1. Zr-site Sb in amorphous Ru<sub>50</sub>Zr<sub>50</sub>, unweighted average over sites: PBEsol on r2SCAN geometries (remark: the same calculation in r2SCAN missed its lab check; a learned potential made the glass; only 1 site gave a value; sites were chosen for an easy hop of the host's atom) ΔQ relative to Zr self-diffusion (ΔE<sub>m</sub> − E<sub>b</sub>, vacancy mechanism, E<sub>b</sub> > 0 for attraction) -0.30 eV